Calculated properties

Crystal	Symmetry	System	Method	Work function Φ [eV]
monoclinic Hf5N2	C2/c, monoclinic	(100) slab	DFT (LDA)	3.4
tetragonal In4SbTe3	I4/mmm, tetragonal	(101) slab	r²SCAN+rVV10	4.4
TlNi3Se3	R-3	(0001) surface, no spin	DFT (r2SCAN)	3.1
tetragonal GaPtNi2	P4/mmm, tetragonal	(110) slab	DFT (r2SCAN)	4.5
cubic AsTe	Fm-3m, cubic	(100) slab	DFT (r2SCAN)	4.3
orthorhombic ReUB4	Pbam, orthorhombic	(110) slab	r²SCAN+rVV10	3.4
orthorhombic Pt2Pd3La	Cmmm, orthorhombic	(041) slab	DFT (r2SCAN)	4.1
cubic ReCrTa2	Fm-3m, cubic	(221) slab	DFT (r2SCAN)	4.1
Nb5Mo5Si6	Cm	(010) surface	DFT (r2SCAN)	3.9
HfNb2C2	Immm	(103) surface	r²SCAN+rVV10	3.9
monoclinic CoPr3C4	C2/m, monoclinic	(310) slab, NSP calculation	DFT (r2SCAN)	2.6
orthorhombic Pt5Ca6	Immm, orthorhombic	(001) slab	DFT (r2SCAN)	2.6
triclinic Ti8RhAl7N16	P-1, triclinic	(301) slab	DFT (r2SCAN)	3.0
A15 Nb3Si	Pm-3n	(221) surface	DFT (r2SCAN)	3.8
monoclinic InIr2La2	C2/c, monoclinic	(11-3) slab	DFT (r2SCAN)	3.1
tetragonal Cu4TlS3	P4/mmm, tetragonal	(001) slab	DFT (r2SCAN)	3.6